Simulation summary

compound, theory, shortest Ru_ads–Ru_surf distance [Å], nearest surface Ru distance from adsorbate C [Å], nearest surface Ru distance from adsorbate N [Å], longest C-N bond length in the adsorbate [Å], C–C bond distance in the adsorbate [Å], d_Ru–N of the adsorbed species [Å]
Ru(101̄5) surface with adsorbed Ru(CH₃NC(CH₃)NCH₂), rev-vdW-DF2, 2.47, 2.13, 2.05, 1.46, 1.50, 2.00